Computed values

monoclinic CoRh [C2/m], constrained to the RuRh lattice | DFT-PBE | net magnetization: 1.26 μB/atom
monoclinic WMoGeSi3 [Cm], uniaxially strained by +3% along [100] | DFT-PBEsol | V/N: 14.0 A^3/atom
CoCu [Cmmm] | DFT-PBEsol | longest Cu bond length in the first coordination shell: 2.901 Å
CdZnSeTe [R3m], -2.4% biaxial strain in the (10-10) plane | MACE-MPA-0 (machine-learned potential) | lowest ω_opt(Γ) (< 0 if imaginary): 30.55 cm⁻¹